Computed values

monoclinic Sc6Se5 (space group #12), (110) face, 10.8 Å thick film | r2SCAN+rVV10 (remark: doubtful: it includes the strain energy of another functional's geometry) | γ_surf 1.15 J m⁻²
monoclinic BeTlCl3 (space group #12), (110) face, 13.6 Å thick film | vdW-DF2 | valence band maximum below the vacuum level 7.27 eV